Co2 Hf5 O12 [C2/m, No. 12]
functional: DFT-PBE
energy of formation: -2.80 eV per atom